DFT results

r2SCAN+rVV10 predicts that a surface Zr atom (bonded to 6 O, and to O of the adsorbate; 1.1 Å below the adsorbate-free surface's top heavy atom) beside the adsorbed product of the step O-H* + MoO2Cl2 → O-MoO2Cl* + HCl on monoclinic ZrO₂(001) hydroxylated to 7.5 bridged OH groups/nm² (0.93 nm⁻² coverage) (remark: the product may have lower forms) has a shortest bond length Zr-O of 2.01 Å, a longest bond length Zr-O of 2.29 Å and a bond length Zr-O (to the adsorbate) of 2.32 Å.